r2SCAN on HSE06 geometries gives sodium substituting for aluminum in alpha-Al₂O₃ (charge -1, spin 1/2, about C1 symmetry, nucleus: Al with 6 O at 1.86 to 1.97 Å, 2.92 Å from the atom with the most spin) (remark: the isotropic part lacks core polarization) a ²⁷Al isotropic hyperfine coupling constant of -7.07 MHz and a ²⁷Al anisotropic hyperfine constant b (A∥ = a + 2b) of 0.62 MHz.